Calculated properties

Ca4SnPbTe6 (C2/m) by r2SCAN+rVV10 (remark: doubtful: it includes the strain energy of another functional's geometry) => Ca₂SnTe₃–Ca₂PbTe₃ mixing energy (Immm endmembers as reference) 0.199 meV per atom